* amorphous HfO2 with 6.7 F per nm², ligand transfer F* + SnCl4 → Cl* + SnFCl3, which hands Cl to a top Hf atom (originally bonded to 5 F and 1 O), 1.19 nm² cell: r²SCAN+rVV10 (remark: one patch of a glass that a learned potential made; the surface is metastable, as it has a lower form) net Bader charge on the reacting Hf atom at the saddle point 2.78 e, net Bader charge on the reacting F atom at the saddle point -0.74 e, net Bader charge on the reacting Sn atom at the saddle point 2.28 e, net Bader charge on the reacting Cl atom at the saddle point -0.66 e
* clean Ru(0001) surface, reaction HfCl4 → HfCl3* + Cl* at a full inhibitor layer of pivalic acid (bound by tBuCOOH → C5H9O2* + ½ H2; 3.8 per nm²), surface cell area 1.57 nm²: r²SCAN+rVV10 Bader partial charge on the reacting Hf atom in the transition-state structure 2.28 e, Bader partial charge on the reacting Cl atom in the transition-state structure -0.50 e
* amorphous SiO2 surface with an OH density of 4.1 nm⁻², reaction O-H* + HfCl4 → O-HfCl3* + HCl at a full inhibitor layer of bis(dimethylamino)dimethylsilane (bound by SiMe2(NMe2)2 + H* → SiC4H12N* + C2H7N; 2.1 per nm²), less one molecule per cell,, surface cell area 1.45 nm²: r²SCAN+rVV10 (remark: an unconfirmed saddle; one patch of a glass that a learned potential made; the reference layer relaxed to a lower form; the slab has a lower form) Bader partial charge on the reacting Hf atom in the transition-state structure 2.54 e, Bader partial charge on the reacting Cl atom in the transition-state structure -0.39 e